Simulation summary

1. hexagonal Sb2Si3O9 (P63/m, no. 176): r2SCAN and r2SCAN+rVV10 static k value 7.6